crystal  symmetry  case  theory  remark  result
the gas-phase ion-pair formation e⁻ + IrCp(vtms)(CO) → IrCp(CO)⁻ + SiMe3(vinyl)⁺ + e⁻  -  vtms: vinyltrimethylsilane  B2GP-PLYP-D3(BJ)//ωB97X-D3(BJ)  not checked against measurements  thermodynamic threshold energy at 0 K 10.39 eV
a Ga vacancy near the interface of SiO2 on the polar faces of Al0.25Ga0.75N  -  0.8 Å into the Al0.25Ga0.75N from interface 1, the metal face, (0001), of Al0.25Ga0.75N against SiO2, at a site bonded to 3 N + 1 O  HISS  one site in one model; the defect moves or rebonds away from this site; includes a wider rearrangement of the stack; not converged with the cell's size; the same calculation in HSE06 missed its lab check  effective electron correlation energy, U_eff, of the defect in charge state +3 1.83 eV; effective electron correlation energy, U_eff, of the defect in charge state +2 0.30 eV
the gas-phase dissociative ionization e⁻ + Hf(CF3)(NMe2)3 → Hf(CF3)(NMe2)2⁺ (rearranged) + NMe2 + 2 e⁻  -  -  ωB97M-V//ωB97X-D3(BJ)  not checked against measurements  thermodynamic threshold energy at 0 K 8.48 eV
Nb2N  P-31m  Zr migration by the vacancy mechanism, on Nb's site, paired with a vacancy of Nb, rich limits set by the pure elements or spontaneous vacancies, ignoring other compounds  RPBE on r2SCAN geometries  the same calculation in r2SCAN missed its lab check; diffusion in real samples may be far faster  activation energy of diffusion with equilibrium vacancies, Nb-rich 5.63 eV; activation energy of diffusion with equilibrium vacancies, N-rich 4.41 eV